Calculations on La2Co4Ge3P (space group No. 99) with PBEsol+DMFT yield a maximum long-time d-shell magnetic moment in the paramagnetic phase of 0.416 μB and a maximum short-time (τ = 0) d-shell moment of 1.437 μB.
With PBEsol+DMFT, we obtain for the V-Pt-Pd compound VPt9Pd2 (space group No. 123) a maximum long-time d-shell magnetic moment in the paramagnetic phase of 0.526 μB and a maximum short-time (τ = 0) d-shell moment of 1.907 μB.
With PBEsol+DMFT, we obtain for Fe3Si (triiron silicide) (space group No. 225) a maximum long-time d-shell magnetic moment in the paramagnetic phase of 2.305 μB and a maximum short-time (τ = 0) d-shell moment of 2.581 μB.
With PBEsol+DMFT, we obtain for RhNi2Te6 (rhodium nickel telluride) (space group No. 162) a maximum long-time d-shell magnetic moment in the paramagnetic phase of 0.053 μB, a maximum short-time (τ = 0) d-shell moment of 1.141 μB and a quasiparticle mass enhancement of 1.086.
With PBEsol+DMFT, we obtain for Co21Ga2B6 (cobalt gallium boride) (space group No. 225) a maximum long-time d-shell magnetic moment in the paramagnetic phase of 0.516 μB and a maximum short-time (τ = 0) d-shell moment of 1.575 μB.
Calculations on W incorporated on the Sn sublattice in Ru-Sn compound RuSn2 (space group No. 140) (25% W doping) with PBEsol+DMFT yield a maximum long-time d-shell magnetic moment in the paramagnetic phase of 0.053 μB and a maximum short-time (τ = 0) d-shell moment of 1.465 μB.
Calculations on the Mn-Ga compound Mn2Ga5 (space group No. 127) with PBEsol+DMFT yield a maximum long-time d-shell magnetic moment in the paramagnetic phase of 2.208 μB and a maximum short-time (τ = 0) d-shell moment of 2.779 μB.
With PBEsol+DMFT, we obtain for L10 CoPt (space group No. 123) a maximum long-time d-shell magnetic moment in the paramagnetic phase of 1.243 μB and a maximum short-time (τ = 0) d-shell moment of 1.787 μB.
Calculations on the (100) surface of Co-Pd compound Co6Pd (space group No. 139) (5.1 Å thick layer) with PBEsol+DMFT yield a maximum long-time d-shell magnetic moment in the paramagnetic phase of 1.640 μB, a maximum short-time (τ = 0) d-shell moment of 1.881 μB and a quasiparticle mass enhancement of 4.282.
Calculations on the neutral Ni vacancy (site 1 of 2) in LiNi2IO6 (space group No. 146) (40-atom host supercell) with PBEsol+DMFT yield a maximum long-time d-shell magnetic moment in the paramagnetic phase of 1.868 μB and a maximum short-time (τ = 0) d-shell moment of 1.911 μB.
With PBEsol+DMFT, we obtain for Fe2Ni9As (iron nickel arsenide) (space group No. 123) a maximum long-time d-shell magnetic moment in the paramagnetic phase of 2.547 μB and a maximum short-time (τ = 0) d-shell moment of 2.763 μB.
With PBEsol+DMFT, we obtain for the Fe-Pt-Ni compound Fe3Pt4Ni2 (space group No. 12) a maximum long-time d-shell magnetic moment in the paramagnetic phase of 2.730 μB and a maximum short-time (τ = 0) d-shell moment of 2.911 μB.
Calculations on a substitutional Co atom in austenite (iron) (12.5% Co doping) with PBEsol+DMFT yield a maximum long-time d-shell magnetic moment in the paramagnetic phase of 1.658 μB and a maximum short-time (τ = 0) d-shell moment of 2.350 μB.
With PBEsol+DMFT, we obtain for Cl incorporated on the S sublattice (site 1 of 4) in CsCr5S8 (cesium chromium sulfide) (space group No. 12) (12.5% Cl doping) (remark: not the ground state) a maximum long-time d-shell magnetic moment in the paramagnetic phase of 3.818 μB and a maximum short-time (τ = 0) d-shell moment of 3.952 μB.
Calculations on Hf3Ti4C2N5 (space group No. 160) with PBEsol+DMFT yield a maximum long-time d-shell magnetic moment in the paramagnetic phase of 0.109 μB and a maximum short-time (τ = 0) d-shell moment of 1.469 μB.
With PBEsol+DMFT, we obtain for TaWV2S8 (space group P-6m2) a maximum long-time d-shell magnetic moment in the paramagnetic phase of 0.591 μB and a maximum short-time (τ = 0) d-shell moment of 1.849 μB.